{"formula": "GaCuPtCo", "sg": "F-43m, no. 216", "xc": "DFT-r2SCAN", "nearest-neighbour Co–Cu distance [Å]": 2.57, "nearest-neighbour Co–Ga distance [Å]": 2.57, "nearest-neighbour Pt–Cu distance [Å]": 2.57}
{"formula": "In3Mg2Sr", "sg": "Cmcm, no. 63", "xc": "DFT-r2SCAN", "nearest-neighbour Mg–In distance [Å]": 2.89, "closest In–In contact distance [Å]": 2.90, "nearest-neighbour Sr–In distance [Å]": 3.34}
{"formula": "AlAg3Ca2", "sg": "Fmmm, no. 69", "xc": "DFT-r2SCAN", "nearest-neighbour Ag–Al distance [Å]": 2.61, "nearest-neighbour Ca–Ag distance [Å]": 3.23}
{"formula": "NiV2Te6", "sg": "C2/m", "xc": "r2SCAN+rVV10", "nearest-neighbour Ni–Te distance [Å]": 2.47, "nearest-neighbour V–Te distance [Å]": 2.71}
{"formula": "Ba2Rh4InSn3", "sg": "P-4m2", "xc": "DFT-r2SCAN", "nearest-neighbour Rh–Sn distance [Å]": 2.66, "nearest-neighbour Rh–In distance [Å]": 2.71, "nearest-neighbour Ba–Rh distance [Å]": 3.53}
{"formula": "La3GeTe2", "sg": "C2/c", "xc": "r2SCAN+rVV10", "nearest-neighbour La–Ge distance [Å]": 3.07, "nearest-neighbour La–Te distance [Å]": 3.21}
{"formula": "C12H24Ca2N6NiO24", "sg": "P-1, no. 2", "xc": "r2SCAN+U+rVV10", "nearest-neighbour Ca–O distance [Å]": 2.33}
{"formula": "epsilon-InNi", "sg": "P6/mmm, no. 191", "xc": "DFT-r2SCAN", "nearest-neighbour Ni–In distance [Å]": 2.61, "closest Ni–Ni contact distance [Å]": 2.61}
{"formula": "Ba3GaSn2O9", "sg": "P-3m1", "xc": "DFT-r2SCAN", "nearest-neighbour Ga–O distance [Å]": 2.01, "nearest-neighbour Sn–O distance [Å]": 2.06, "nearest-neighbour Ba–O distance [Å]": 2.87}
{"formula": "InBaLiBr4", "sg": "P2_1/m, no. 11", "xc": "r2SCAN+rVV10", "nearest-neighbour Li–Br distance [Å]": 2.45, "nearest-neighbour Ba–Br distance [Å]": 3.21, "nearest-neighbour In–Br distance [Å]": 3.25}
{"formula": "AgNbHf", "sg": "P4/nmm, no. 129", "xc": "DFT-r2SCAN", "closest Ag–Ag contact distance [Å]": 2.84, "closest Nb–Nb contact distance [Å]": 2.84, "nearest-neighbour Hf–Ag distance [Å]": 2.92}
{"formula": "Ru2TaMg", "sg": "Fm-3m, no. 225", "xc": "DFT-r2SCAN", "nearest-neighbour Mg–Ru distance [Å]": 2.69, "nearest-neighbour Ta–Ru distance [Å]": 2.69}
{"formula": "Zn3Cs2Te4", "sg": "Ibam, no. 72", "xc": "r2SCAN+rVV10", "nearest-neighbour Zn–Te distance [Å]": 2.64, "nearest-neighbour Cs–Te distance [Å]": 3.87}
{"formula": "Ga6IrCo5", "sg": "Cmmm, no. 65", "xc": "DFT-r2SCAN", "nearest-neighbour Co–Ga distance [Å]": 2.44, "nearest-neighbour Ir–Ga distance [Å]": 2.55}
{"formula": "NaBaYCl6", "sg": "P-31c", "xc": "r2SCAN+rVV10", "nearest-neighbour Y–Cl distance [Å]": 2.64, "nearest-neighbour Na–Cl distance [Å]": 2.75, "nearest-neighbour Ba–Cl distance [Å]": 3.07}
{"formula": "Li2H4TeO6", "sg": "C2/c, no. 15", "xc": "r2SCAN+rVV10", "nearest-neighbour H–O distance [Å]": 0.99, "nearest-neighbour Te–O distance [Å]": 1.87, "nearest-neighbour Li–O distance [Å]": 2.07}
{"formula": "InNi6Ti", "sg": "P4/mmm, no. 123", "xc": "DFT-r2SCAN", "closest Ni–Ni contact distance [Å]": 2.51, "nearest-neighbour Ti–Ni distance [Å]": 2.51, "nearest-neighbour Ni–In distance [Å]": 2.57}
{"formula": "BiDy2Rb3Te6", "sg": "C2/m, no. 12", "xc": "r2SCAN+rVV10", "nearest-neighbour Dy–Te distance [Å]": 3.10, "nearest-neighbour Bi–Te distance [Å]": 3.15, "nearest-neighbour Rb–Te distance [Å]": 3.59}
{"formula": "Cu2Pd4B", "sg": "C2/m, no. 12", "xc": "DFT-r2SCAN", "nearest-neighbour Pd–B distance [Å]": 2.05, "nearest-neighbour Pd–Cu distance [Å]": 2.61}
{"formula": "Os2CeLaAs2O2", "sg": "P4mm, no. 99", "xc": "DFT-r2SCAN", "nearest-neighbour Ce–O distance [Å]": 2.35, "nearest-neighbour La–O distance [Å]": 2.40, "nearest-neighbour Os–As distance [Å]": 2.44}
{"formula": "Pd3PtIn", "sg": "P-1", "xc": "DFT-r2SCAN", "closest Pt–Pt contact distance [Å]": 2.75, "closest Pd–Pd contact distance [Å]": 2.77, "nearest-neighbour Pd–In distance [Å]": 2.79}
{"formula": "Ce2PbCl2", "sg": "P-3m1, no. 164", "xc": "r2SCAN+rVV10", "nearest-neighbour Ce–Cl distance [Å]": 2.96, "nearest-neighbour Pb–Ce distance [Å]": 3.23}
{"formula": "In4Ag3", "sg": "P6/mmm, no. 191", "xc": "DFT-r2SCAN", "closest In–In contact distance [Å]": 2.75, "closest Ag–Ag contact distance [Å]": 2.82, "nearest-neighbour Ag–In distance [Å]": 3.14}
{"formula": "UCsP3O11", "sg": "P2_1/c, no. 14", "xc": "DFT-r2SCAN", "nearest-neighbour P–O distance [Å]": 1.47, "nearest-neighbour U–O distance [Å]": 1.77, "nearest-neighbour Cs–O distance [Å]": 3.08}
{"formula": "Zn2La2Ge3", "sg": "Cmcm, no. 63", "xc": "DFT-r2SCAN", "nearest-neighbour Zn–Ge distance [Å]": 2.51, "nearest-neighbour La–Zn distance [Å]": 3.16, "nearest-neighbour La–Ge distance [Å]": 3.18}
{"formula": "AlGaHf", "sg": "Imma, no. 74", "xc": "DFT-r2SCAN", "nearest-neighbour Ga–Al distance [Å]": 2.61, "closest Ga–Ga contact distance [Å]": 2.61, "nearest-neighbour Hf–Al distance [Å]": 3.03}
{"formula": "MgCa3Te4", "sg": "Cmmm, no. 65", "xc": "r2SCAN+rVV10", "nearest-neighbour Mg–Te distance [Å]": 3.04, "nearest-neighbour Ca–Te distance [Å]": 3.12}
{"formula": "RbCs2SbBr6", "sg": "P2_1/c, no. 14", "xc": "r2SCAN+rVV10", "nearest-neighbour Sb–Br distance [Å]": 2.80, "nearest-neighbour Rb–Br distance [Å]": 3.27, "nearest-neighbour Cs–Br distance [Å]": 3.57}
{"formula": "ReMnSr2O6", "sg": "P2_1/c, no. 14", "xc": "r2SCAN+U", "nearest-neighbour Re–O distance [Å]": 1.89, "nearest-neighbour Mn–O distance [Å]": 2.12, "nearest-neighbour Sr–O distance [Å]": 2.53}
{"formula": "CsRbSe2H2", "sg": "Pm, no. 6", "xc": "r2SCAN+rVV10", "nearest-neighbour H–Se distance [Å]": 1.47, "nearest-neighbour Cs–Se distance [Å]": 3.60, "nearest-neighbour Rb–Se distance [Å]": 3.61}
{"formula": "Sc2CuIn3", "sg": "Pmm2", "xc": "DFT-r2SCAN", "nearest-neighbour Cu–In distance [Å]": 2.58, "closest In–In contact distance [Å]": 2.82, "nearest-neighbour Sc–In distance [Å]": 3.01, "nearest-neighbour Sc–Cu distance [Å]": 3.02}
{"formula": "BiCu2O3", "sg": "C2/m", "xc": "r2SCAN+U", "nearest-neighbour Cu–O distance [Å]": 1.83, "nearest-neighbour Bi–O distance [Å]": 2.24}